{"formula": "hexagonal MoP", "sg": "P-6m2", "case": "suspended 0.76 nm diameter [0001]-oriented nanowire, modeled as a periodic Mo5P5 cell of 10 atoms", "xc": "DFT (r2SCAN)", "broken-bond fraction of the ideal bulk-truncated structure (bulk bonds ≤ 2.94 Å) [%]": 27, "proportion of under-coordinated atoms in the unrelaxed, as-cut geometry [%]": 80}
{"formula": "hexagonal Co", "sg": "P63/mmc", "case": "suspended 0.61 nm diameter [2-1-10]-oriented nanowire, 7 atoms in one repeat length", "xc": "DFT (PBEsol)", "broken-bond fraction of the ideal bulk-truncated structure (bulk bonds ≤ 2.92 Å) [%]": 36, "proportion of under-coordinated atoms in the unrelaxed, as-cut geometry [%]": 86}
{"formula": "cubic RhAl", "sg": "Pm-3m", "case": "suspended 1.52 nm diameter [110]-oriented nanowire, modeled as a periodic Al29Rh29 cell of 58 atoms", "xc": "DFT (r2SCAN)", "broken-bond fraction of the ideal bulk-truncated structure (bulk bonds ≤ 3.09 Å) [%]": 18, "proportion of under-coordinated atoms in the unrelaxed, as-cut geometry [%]": 55}
{"formula": "Ni2Si", "sg": "Pnma", "case": "free-standing 0.64 nm diameter [001] nanowire, 21 atoms per repeat, as Ni14Si7", "xc": "DFT (r2SCAN)", "broken-bond fraction of the ideal bulk-truncated structure (bulk bonds ≤ 2.78 Å) [%]": 36, "proportion of under-coordinated atoms in the unrelaxed, as-cut geometry [%]": 86}
{"formula": "CuAl2", "sg": "I4/mcm", "case": "free-standing 0.96 nm diameter [001] nanowire, 24 atoms per repeat, as Al16Cu8", "xc": "DFT (r2SCAN)", "broken-bond fraction of the ideal bulk-truncated structure (bulk bonds ≤ 3.06 Å) [%]": 23, "proportion of under-coordinated atoms in the unrelaxed, as-cut geometry [%]": 75}
{"formula": "cubic NiSi2", "sg": "Fm-3m", "case": "suspended 0.47 nm diameter [110]-oriented nanowire, modeled as a periodic Ni2Si3 cell of 5 atoms", "xc": "DFT (r2SCAN)", "broken-bond fraction of the ideal bulk-truncated structure (bulk bonds ≤ 2.8 Å) [%]": 52, "proportion of under-coordinated atoms in the unrelaxed, as-cut geometry [%]": 100}
{"formula": "TiSi2", "sg": "Cmcm", "case": "free-standing 0.55 nm diameter [100] nanowire, 6 atoms per repeat, as Ti2Si4", "xc": "DFT (r2SCAN)", "broken-bond fraction of the ideal bulk-truncated structure (bulk bonds ≤ 3.1 Å) [%]": 46, "proportion of under-coordinated atoms in the unrelaxed, as-cut geometry [%]": 100}
{"formula": "cubic CoSi2", "sg": "Fm-3m", "case": "suspended 1.32 nm diameter [110]-oriented nanowire, modeled as a periodic Co14Si27 cell of 41 atoms", "xc": "DFT (r2SCAN)", "broken-bond fraction of the ideal bulk-truncated structure (bulk bonds ≤ 2.76 Å) [%]": 17, "proportion of under-coordinated atoms in the unrelaxed, as-cut geometry [%]": 59}
{"formula": "orthorhombic NiSi", "sg": "Pnma", "case": "suspended 0.77 nm diameter [100]-oriented nanowire, modeled as a periodic Ni10Si10 cell of 20 atoms", "xc": "DFT (r2SCAN)", "broken-bond fraction of the ideal bulk-truncated structure (bulk bonds ≤ 2.72 Å) [%]": 30, "proportion of under-coordinated atoms in the unrelaxed, as-cut geometry [%]": 80}
{"formula": "IrAl", "sg": "Pm-3m", "case": "free-standing 0.96 nm diameter [100] nanowire, 16 atoms per repeat, as Al8Ir8", "xc": "DFT (r2SCAN)", "broken-bond fraction of the ideal bulk-truncated structure (bulk bonds ≤ 3.11 Å) [%]": 27, "proportion of under-coordinated atoms in the unrelaxed, as-cut geometry [%]": 75}
{"formula": "Mo", "sg": "Im-3m", "case": "free-standing 1.69 nm diameter [100] nanowire, 45 atoms per repeat", "xc": "DFT (r2SCAN)", "broken-bond fraction of the ideal bulk-truncated structure (bulk bonds ≤ 3.28 Å) [%]": 16, "proportion of under-coordinated atoms in the unrelaxed, as-cut geometry [%]": 53}
{"formula": "cubic PtAl", "sg": "P213", "case": "suspended 1.46 nm diameter [111]-oriented nanowire, modeled as a periodic Al49Pt49 cell of 98 atoms", "xc": "DFT (r2SCAN)", "broken-bond fraction of the ideal bulk-truncated structure (bulk bonds ≤ 3.12 Å) [%]": 18, "proportion of under-coordinated atoms in the unrelaxed, as-cut geometry [%]": 55}
{"formula": "cubic Ta", "sg": "Im-3m", "case": "suspended 1.32 nm diameter [100]-oriented nanowire, 25 atoms in one repeat length", "xc": "DFT (r2SCAN)", "broken-bond fraction of the ideal bulk-truncated structure (bulk bonds ≤ 3.44 Å) [%]": 22, "proportion of under-coordinated atoms in the unrelaxed, as-cut geometry [%]": 64}
{"formula": "orthorhombic IrSi", "sg": "Pnma", "case": "suspended 0.42 nm diameter [001]-oriented nanowire, modeled as a periodic Ir3Si3 cell of 6 atoms", "xc": "DFT (r2SCAN)", "broken-bond fraction of the ideal bulk-truncated structure (bulk bonds ≤ 2.89 Å) [%]": 58, "proportion of under-coordinated atoms in the unrelaxed, as-cut geometry [%]": 100}
{"formula": "cubic RuAl", "sg": "Pm-3m", "case": "suspended 0.82 nm diameter [100]-oriented nanowire, modeled as a periodic Al6Ru6 cell of 12 atoms", "xc": "DFT (r2SCAN)", "broken-bond fraction of the ideal bulk-truncated structure (bulk bonds ≤ 3.1 Å) [%]": 31, "proportion of under-coordinated atoms in the unrelaxed, as-cut geometry [%]": 83}
{"formula": "tetragonal TaAs", "sg": "I41md", "case": "suspended 0.44 nm diameter [100]-oriented nanowire, modeled as a periodic TaAs2 cell of 3 atoms", "xc": "DFT (r2SCAN)", "broken-bond fraction of the ideal bulk-truncated structure (bulk bonds ≤ 3.13 Å) [%]": 56, "proportion of under-coordinated atoms in the unrelaxed, as-cut geometry [%]": 100}